Computed values

## zinc-blende InP, under uniaxial strain of -1% in the [111] direction
PBEsol results
bulk modulus K: 69 GPa
observed: unstrained InP (F-43m): bulk modulus = 72.7 GPa